First-principles data

| Compound | Case | Functional | Remark | Result |
|---|---|---|---|---|
| amorphous phase of In-Ga-Zn-O with 2:1:1 cation stoichiometry | O atom (bonded to 2 Ga and 1 Zn; 2.99 Å from the defect) at interstitial H (charge -1; as H on metal; nearest metals Zn at 1.7 Å, Zn at 1.7 Å, In at 2.5 Å, Ga at 3.0 Å and Zn at 3.2 Å) | HSE06 on r2SCAN geometries | such values missed their lab check; a learned potential made the glass; usually not the lowest form at this charge | C_Q(¹⁷O) 5.20 MHz |
| InGaZnO4 (amorphous) | O atom (bonded to 1 Ga and 2 Zn at 1.82 to 1.93 Å), non-defective cell, melt-quench realization 1 | r2SCAN with semicore states | such values missed their lab check; a learned potential made the glass | C_Q(¹⁷O) 4.94 MHz |
| a-InGaO (In:Ga = 3:1) | O atom (bonded to 2 In and 1 Ga; 3.63 Å from the defect) at interstitial H (charge +1; as a hydroxyl; nearest metals In at 2.5 Å, In at 2.7 Å, In at 2.7 Å, In at 2.9 Å and In at 3.0 Å) | r2SCAN | such values missed their lab check; a learned potential made the glass; includes a lasting rearrangement of the glass | C_Q(¹⁷O) 5.35 MHz; asymmetry parameter η of the electric field gradient tensor 0.06 |
| amorphous phase of In-Ga-Zn-O with 1:1:4 cation stoichiometry | O atom (bonded to 1 In and 3 Zn; 3.79 Å from the defect) at an O vacancy holding one H (charge -1; as H on metal; the missing O was bonded to 4 Zn; nearest metals Zn at 1.1 Å, Zn at 1.6 Å, Zn at 2.2 Å, Zn at 3.2 Å and Zn at 3.3 Å) | r2SCAN | such values missed their lab check; a learned potential made the glass; metals trap two of the electrons, and in HSE06 such forms are almost never as stable as charge +1; includes a lasting rearrangement of the glass | C_Q(¹⁷O) -1.24 MHz; asymmetry parameter η of the electric field gradient tensor 0.52 |
| amorphous phase of In-Ga-Zn-O with 4:2:3 cation stoichiometry | O atom (bonded to 3 In and 1 Zn at 1.98 to 2.19 Å), non-defective cell, melt-quench realization 4 | r2SCAN with semicore states | such values missed their lab check; a learned potential made the glass | C_Q(¹⁷O) -2.78 MHz |
| a-GaZnO (Ga:Zn = 2:1) | O atom (bonded to 1 Ga and 2 Zn; 3.00 Å from the defect) at interstitial H (charge +1; as a hydroxyl; nearest metals Ga at 2.2 Å, Ga at 2.3 Å, Ga at 2.6 Å, Ga at 2.8 Å and Ga at 3.4 Å) | HSE06 on r2SCAN geometries | such values missed their lab check; a learned potential made the glass | C_Q(¹⁷O) 5.43 MHz |
| amorphous In-Ga-Zn oxide (In:Ga:Zn = 2:1:3) | O atom (of a hydroxyl; neighbours Zn at 2.01 Å (which has 4 O), Zn at 2.12 Å (4 O), In at 2.34 Å (5 O); H at 0.972 Å; 0.97 Å from the defect) at interstitial H (charge -1; as a hydroxyl; nearest metals Zn at 2.4 Å, Zn at 2.6 Å, In at 2.7 Å, In at 2.7 Å and Zn at 2.8 Å) | r2SCAN | such values missed their lab check; a learned potential made the glass; it may ionize in a larger cell; metals trap two of the electrons, and in HSE06 such forms are almost never as stable as charge +1; includes a lasting rearrangement of the glass | C_Q(¹⁷O) -5.55 MHz; asymmetry parameter η of the electric field gradient tensor 0.41 |
| amorphous phase of In-Ga-Zn-O with 3:1:2 cation stoichiometry | O atom (bonded to 1 In, 1 Ga and 1 Zn at 1.87 to 2.16 Å), non-defective cell, melt-quench realization 6 | HSE06 on r2SCAN geometries | such values missed their lab check; a learned potential made the glass | C_Q(¹⁷O) 3.18 MHz |
| amorphous phase of In-Ga-Zn-O with 5:1:6 cation stoichiometry | O atom (neighbours Zn at 1.97 Å (which has 5 O), Zn at 1.98 Å (3 O), In at 2.06 Å (5 O), Zn at 2.43 Å (4 O); 2.81 Å from the defect) at interstitial H (charge -1; as H on metal; nearest metals Zn at 1.6 Å, Zn at 1.7 Å, In at 2.7 Å, In at 3.4 Å and Ga at 3.6 Å) | r2SCAN | such values missed their lab check; a learned potential made the glass; usually not the lowest form at this charge; includes a lasting rearrangement of the glass | C_Q(¹⁷O) 4.26 MHz; asymmetry parameter η of the electric field gradient tensor 0.70 |
| amorphous Ga-Zn oxide (Ga:Zn = 5:1) | O atom (bonded to 3 Ga; 2.91 Å from the defect) at an O vacancy holding one H (charge -1; as H on metal; the missing O was bonded to 3 Ga; nearest metals Ga at 1.5 Å, Ga at 1.7 Å, Ga at 1.9 Å, Ga at 3.3 Å and Ga at 3.5 Å) | HSE06 on r2SCAN geometries | such values missed their lab check; a learned potential made the glass; metals trap two of the electrons, and in HSE06 such forms are almost never as stable as charge +1 | C_Q(¹⁷O) 5.19 MHz |
| amorphous phase of In-Ga-Zn-O with 1:2:1 cation stoichiometry | O atom (bonded to 2 In and 1 Ga at 1.94 to 2.14 Å), non-defective cell, melt-quench realization 3 | r2SCAN | such values missed their lab check; a learned potential made the glass | C_Q(¹⁷O) 3.00 MHz; asymmetry parameter η of the electric field gradient tensor 0.76 |
| amorphous phase of In-Ga-Zn-O with 3:1:1 cation stoichiometry | O atom (bonded to 3 In and 1 Zn; 3.46 Å from the defect) at interstitial H (charge -1; as H on metal; nearest metals Ga at 1.6 Å, Ga at 2.1 Å, Ga at 3.1 Å, In at 3.2 Å and In at 3.2 Å) | LAK on r2SCAN geometries | such values missed their lab check; a learned potential made the glass; usually not the lowest form at this charge | C_Q(¹⁷O) 2.70 MHz |